DFT results

RbKO (No. 216) by DFT-PBEsol -> lowest optical-branch frequency at the BZ center (negative for an imaginary mode) 130.5 cm⁻¹, direction-averaged optical dielectric constant 3.401, n$_{avg}$ (long-wavelength limit, mean over directions) 1.844, optical anisotropy Δn (n$_{e}$ − n$_{o}$) 0.000